- Fr2NaAsBr6 [Fm-3m, #225], neutral sodium vacancy, 40-atom supercell, referenced to the pure elements: optPBE-vdW defect formation enthalpy ΔHf 3.58 eV
- Ti4AgCu3Al4 intermetallic [Amm2, #38], neutral aluminum vacancy (next to 1 Ag, 2 Al, 3 Cu and 6 Ti), 36-atom supercell, referenced to the pure elements: r2SCAN+rVV10 defect formation enthalpy ΔHf 2.64 eV
- potassium silver ruthenium chloride KAgRuCl6 [P312, #149], neutral potassium interstitial, 27-atom supercell, referenced to the pure elements: r2SCAN+rVV10 defect formation enthalpy ΔHf -3.74 eV
- Ti2WIn [P4/mmm], neutral Ti vacancy, 32-atom cell, from the pure elements: r2SCAN defect formation enthalpy ΔHf 3.25 eV
- AgInS2 (AIS) [R3m, #160], neutral indium vacancy, 28-atom supercell, referenced to the pure elements: TM (remark: doubtful: it includes the strain energy of another functional's geometry) defect formation enthalpy ΔHf 3.92 eV
- In2PSb [P3m1], neutral In vacancy (site 5 of 6), 36-atom cell, from the pure elements: BEEF-vdW (remark: doubtful: it includes the strain energy of another functional's geometry) defect formation enthalpy ΔHf 0.59 eV
- Hf4AuS8 [I-4m2], neutral Au-on-Hf antisite, 26-atom cell, from the pure elements: PBEsol defect formation enthalpy ΔHf 4.63 eV
- Pt7Cu5 intermetallic [Pmm2, #25], neutral copper vacancy (next to 6 Cu and 6 Pt), supercell size: 36 atoms, chemical potential limit: Cu-rich: PET-OMat-S (machine-learned potential) defect formation enthalpy ΔHf 1.13 eV